Computed values

| formula | symmetry | case | method | residual misplaced atom count (interstitial, shifted or anti-site) | like-atom replacement count | final PKA distance d_final from its starting site [Å] |
|---|---|---|---|---|---|---|
| MgO | Fm-3m | recoiling O atom, bonded to 6 Mg, 184-atom cell at 0 K, kicked along [-0.24 -0.73 1], 37° from pointing at a bonded neighbour, on a line that passes 0.7 Å from the O atom 2.9 Å ahead, one trajectory after a recoil of 24.8 eV | r²SCAN molecular dynamics | 2 | 0.00 | 2.3 |